DFT results

Calculations on a neutral hydrogen interstitial defect in ordered Si0.125Ge0.875 (space group Cmm2, no. 35) (-1% biaxial (110) strain, 32-atom supercell, Si-rich conditions) with PBE (remark: doubtful: it includes the strain energy of another functional's geometry) yield an E_f of 1.7 eV.
With MACE-MPA-0 (machine-learned potential), we obtain for a neutral Sb vacancy (next to 3 Al and 1 Ga) in GaAlSb2 (space group R3m) (28-atom cell, from the pure elements) an E_f of 2.9 eV.
Calculations on a neutral missing tellurium atom (next to 3 Nb) in NbWSe2Te2 (space group P3m1, no. 156) (supercell size: 24 atoms, reference: pure elements) with PBEsol (remark: doubtful: it includes the strain energy of another functional's geometry) yield an E_f of 1.6 eV.
Calculations on a neutral missing germanium atom in LaMn2Ge2 (space group I4/mmm, no. 139) (supercell size: 25 atoms, reference: pure elements) with SCAN (remark: doubtful: it includes the strain energy of another functional's geometry) yield an E_f of 2.2 eV.
Calculations on a neutral missing oxygen atom (4-fold site) in ZnSiO3 (space group R32, no. 155) (supercell size: 40 atoms, reference: pure elements) with LDA (remark: doubtful: it includes the strain energy of another functional's geometry) yield an E_f of 4.8 eV.
With PET-OMat-S (machine-learned potential), we obtain for a neutral N vacancy (site 4 of 4) in Zn2SnGeN4 (space group Pc) (32-atom cell, from the pure elements) an E_f of 1.6 eV.
With PBE+D3, we obtain for a neutral missing bromine atom in B1 NaBr (32-atom host supercell, Na-rich regime) (remark: doubtful: it includes the strain energy of another functional's geometry) an E_f of 1.0 eV.
With LDA, we obtain for a neutral Bi-on-In antisite (site 1 of 2) in InAlAsBi (space group Pm) (32-atom cell, from the pure elements) (remark: doubtful: it includes the strain energy of another functional's geometry) an E_f of 0.9 eV.
Calculations on a neutral missing titanium atom in TiCrC2 (space group R-3m, no. 166) (supercell size: 28 atoms, reference: pure elements) with PET-OMat-S (machine-learned potential) yield an E_f of 5.1 eV.
Calculations on a neutral lithium interstitial defect in CdZn5O6 (space group P3m1, no. 156) (supercell size: 36 atoms, reference: pure elements) with PBE (remark: doubtful) yield an E_f of -1.4 eV.
Calculations on a neutral C interstitial in ZnAg3 (space group P63/mmc) (24-atom cell, Zn-rich) with r2SCAN+D3(BJ) (remark: doubtful: it includes the strain energy of another functional's geometry) yield an E_f of 3.0 eV.
With PBEsol, we obtain for a neutral missing carbon atom (site 1 of 4) in C2Si (space group P3m1, no. 156) (Si-rich limit, 24-atom supercell under -1.2% (0001) biaxial strain ({111} of the parent cubic lattice)) an E_f of 1.8 eV.
Calculations on a neutral missing nitrogen atom (site 2 of 8) in ordered Ge1.5Si1.5N4 (space group Cc, no. 9) (supercell size: 28 atoms, reference: pure elements) with PBE yield an E_f of 4.4 eV.
Calculations on a neutral missing oxygen atom (next to 1 Ge and 2 Ti) in TiGeO4 (space group Cmmm, no. 65) (supercell size: 24 atoms, reference: pure elements) with PBEsol yield an E_f of 4.4 eV.
Calculations on a neutral Cd vacancy (next to 3 S and 1 Se) in Cd3S2Se (space group P3m1) (24-atom cell, from the pure elements) with PBEsol yield an E_f of 3.7 eV.
Calculations on a neutral gallium antisite on the scandium site in ordered Sc0.5Ga0.5N (space group P3m1, no. 156) (supercell size: 36 atoms, reference: pure elements) with r2SCAN yield an E_f of 2.4 eV.
With PET-OMat-S (machine-learned potential), we obtain for a neutral Mo vacancy (site 1 of 2) in NbWMo2S8 (space group P3m1) (36-atom cell, from the pure elements) (remark: doubtful: it includes the strain energy of another functional's geometry) an E_f of 6.1 eV.
With r2SCAN, we obtain for a neutral missing sulfur atom (site 3 of 3) in Pb6S5Se (space group P-3m1, no. 164) (supercell size: 36 atoms, reference: pure elements) (remark: doubtful: it includes the strain energy of another functional's geometry) an E_f of 2.4 eV.
With LDA, we obtain for a neutral gallium antisite on the indium site in ordered In0.25Ga0.5Al0.25P (space group P-4m2, no. 115) (supercell size: 32 atoms, reference: pure elements) (remark: doubtful: it includes the strain energy of another functional's geometry) an E_f of -0.4 eV.
With vdW-DF-cx, we obtain for a neutral missing lanthanum atom in ThCr2Si2-type LaCo2P2 (supercell size: 25 atoms, reference: pure elements) (remark: doubtful: it includes the strain energy of another functional's geometry) an E_f of 4.2 eV.
With r2SCAN, we obtain for a neutral W vacancy in W2MoSi6 (space group C222) (36-atom cell, from the pure elements) (remark: doubtful: it includes the strain energy of another functional's geometry) an E_f of 2.5 eV.
Calculations on a neutral Lu vacancy in Lu2Pd2Pb (space group P4/mbm) (30-atom cell, from the pure elements) with r2SCAN (remark: doubtful) yield an E_f of 3.1 eV.
Calculations on a neutral arsenic interstitial in In2GaAs3 (space group I-4m2, no. 119) (supercell size: 30 atoms, reference: pure elements) with r2SCAN (remark: doubtful: it includes the strain energy of another functional's geometry) yield an E_f of 3.0 eV.
Calculations on a neutral missing nitrogen atom (next to 6 Ti) in Ti2InN3 (space group P-3m1, no. 164) (supercell size: 24 atoms, reference: pure elements) with PBE (remark: doubtful: it includes the strain energy of another functional's geometry) yield an E_f of 4.0 eV.
Calculations on a neutral zirconium antisite on the titanium site (site 2 of 2) in ordered Hf0.25Zr0.25Ti0.5O2 (space group I-4m2, no. 119) (supercell size: 36 atoms, reference: pure elements) with MACE-MPA-0 (machine-learned potential) yield an E_f of 0.8 eV.
With PBE, we obtain for a neutral missing manganese atom in MnO2 (space group P4_2nm, no. 102) (36-atom host supercell, O-rich regime) (remark: doubtful) an E_f of 2.9 eV.
With LAK, we obtain for a neutral missing iridium atom in FeIrMn2 (space group Fm-3m, no. 225) (supercell size: 32 atoms, reference: pure elements) (remark: doubtful: it includes the strain energy of another functional's geometry) an E_f of 1.9 eV.
Calculations on a neutral O vacancy (next to 2 Mg and 2 Zn) in MgZnO2 (space group Ima2) (32-atom cell, from the pure elements) with PBEsol yield an E_f of 4.8 eV.
Calculations on a neutral Te-on-Mo antisite in MoNbTe4 (space group P-6m2) (24-atom cell, from the pure elements) with rev-vdW-DF2 yield an E_f of 3.6 eV.
Calculations on a neutral missing potassium atom (4-fold site) in K3TaO8 (space group I-42m, no. 121) (supercell size: 24 atoms, reference: pure elements) with MACE-MPA-0 (machine-learned potential) yield an E_f of 3.5 eV.
With revPBE, we obtain for a neutral Li-on-Co antisite in LiAlCo4Se8 (space group F-43m) (28-atom cell, from the pure elements) (remark: doubtful: it includes the strain energy of another functional's geometry) an E_f of -0.8 eV.
With PBEsol+D3(BJ), we obtain for a neutral S-on-Te antisite (site 2 of 2) in Ga4Te2SeS (space group P3m1) (32-atom cell, from the pure elements) (remark: doubtful: it includes the strain energy of another functional's geometry) an E_f of -1.0 eV.